Calculated properties

C14H14BrNO3 (P-1)
functional: r2SCAN+rVV10
energy spacing of the two uppermost valence bands: 0.01 eV

ordered Ba1.5Sr1.5MoN4 (P2_12_12_1, No. 19)
functional: r²SCAN
energy spacing of the two uppermost valence bands: 0.00 eV

Ti3O3N2 (Cm, No. 8)
functional: r²SCAN
energy spacing of the two uppermost valence bands: 0.05 eV

NaNb2O4(AsO4) (P21/c)
functional: r²SCAN
energy spacing of the two uppermost valence bands: 0.00 eV

CsCdBr2F (P4/mmm, No. 123)
functional: r2SCAN+rVV10
energy spacing of the two uppermost valence bands: 0.21 eV

cesium scandium tin chloride (CsScSnCl6) (P312, No. 149)
functional: r2SCAN+rVV10
energy spacing of the two uppermost valence bands: 1.47 eV

zinc tungsten nitride (Zn3WN4) (I-42m, No. 121)
functional: r²SCAN
energy spacing of the two uppermost valence bands: 0.16 eV

Li2(UO2)3(P2O7)2 (P-1, No. 2)
functional: r²SCAN
energy spacing of the two uppermost valence bands: 0.00 eV

Na3As-type trisodium phosphide
functional: r²SCAN
energy spacing of the two uppermost valence bands: 0.00 eV

LuP3O9 (Cc)
functional: r²SCAN
energy spacing of the two uppermost valence bands: 0.00 eV

strontium silver indium fluoride (SrAgInF6) (P4_2nm, No. 102)
functional: r²SCAN
energy spacing of the two uppermost valence bands: 0.00 eV

Ba2AtBrF2 (P4mm, No. 99)
functional: r2SCAN+rVV10
energy spacing of the two uppermost valence bands: 0.00 eV

bismuth copper sulfide (BiCuS2) (Pm, No. 6)
functional: r²SCAN
energy spacing of the two uppermost valence bands: 0.23 eV

K2Ga2O(BO3)2 (P321)
functional: r²SCAN
energy spacing of the two uppermost valence bands: 0.00 eV

lithium dysprosium scandium selenide (Li4DySc3Se8) (R-3m, No. 166)
functional: r²SCAN
energy spacing of the two uppermost valence bands: 0.00 eV

C5H11Cl2O3V (P-1, No. 2)
functional: r2SCAN+rVV10
energy spacing of the two uppermost valence bands: 0.09 eV

ordered CsGa0.5Al0.5Se2 (C2, No. 5)
functional: r2SCAN+rVV10
energy spacing of the two uppermost valence bands: 0.25 eV

lithium lead fluoride (LiPbF3) (R3c, No. 161)
functional: r²SCAN
energy spacing of the two uppermost valence bands: 0.00 eV

potassium silver zinc sulfide (KAgZnS2) (Cmme, No. 67)
functional: r2SCAN+rVV10
energy spacing of the two uppermost valence bands: 0.81 eV

potassium barium cerium oxide (K2BaCe3O8) (R3m, No. 160)
functional: r²SCAN
energy spacing of the two uppermost valence bands: 0.02 eV

C15H13ClO5 (P-1, No. 2)
functional: r2SCAN+rVV10
energy spacing of the two uppermost valence bands: 0.29 eV

CsBe2GaF8 (R-3m)
functional: r²SCAN
energy spacing of the two uppermost valence bands: 0.00 eV

Sr4BiAsO (I4mm, No. 107)
functional: r2SCAN+rVV10
energy spacing of the two uppermost valence bands: 0.00 eV

C4H6B12Cs2I12N2 (C2/m, No. 12)
functional: r2SCAN+rVV10
energy spacing of the two uppermost valence bands: 0.09 eV

(H3O)Sc(H5O2)F5·2H2O (Pc, No. 7)
functional: r2SCAN+rVV10
energy spacing of the two uppermost valence bands: 0.00 eV

KNdP4O12 (potassium neodymium tetraphosphate) (P2_1, No. 4)
functional: r²SCAN
energy spacing of the two uppermost valence bands: 0.00 eV

thallium titanium oxide (Tl2Ti2O5) (C2/m, No. 12)
functional: r²SCAN
energy spacing of the two uppermost valence bands: 0.00 eV

C10H8N2Se (P-1)
functional: r2SCAN+rVV10
energy spacing of the two uppermost valence bands: 0.23 eV

ordered Cs0.5Rb0.5SnAs (P3m1, No. 156)
functional: r2SCAN+rVV10
energy spacing of the two uppermost valence bands: 0.83 eV

Li2(BH4)(NH2) (R-3, No. 148)
functional: r²SCAN
energy spacing of the two uppermost valence bands: 0.00 eV

Rb4V6O12(TeO6)(TeO3)2 (R-3c)
functional: r²SCAN
energy spacing of the two uppermost valence bands: 0.00 eV

orthorhombic caesium lead bromide
functional: r2SCAN+rVV10
energy spacing of the two uppermost valence bands: 0.52 eV